According to r²SCAN+rVV10, orthorhombic YF3(010)/tetragonal Na4OI2(001) has a work of separation of 0.19 J/m², a shortest distance across of 3.17 Å and an interface dipole of 0.10 eV.